We ran MACE-MPA-0 (machine-learned potential) on 9R-BaMnO3 (R-3m) (remark: not the ground state) and found that its E − E(P63cm) is 14.23 meV atom⁻¹.